At the HSE level, Sn on Y's site in cubic Y2O3 (Ia-3) (charge -2, spin 1/2, on the Y site with 6 O at a mean 2.28 Å, about C3 symmetry, nucleus: Y with 6 O at 2.21 to 2.36 Å, 3.56 Å from the atom with the most spin, mean of 3 alike) (remark: this charge is never the stable one; the isotropic part lacks core polarization) shows an isotropic hyperfine constant a of yttrium-89 of -5.33 MHz and a ⁸⁹Y uniaxial hyperfine constant (A∥ − a_iso)/2 of -1.50 MHz.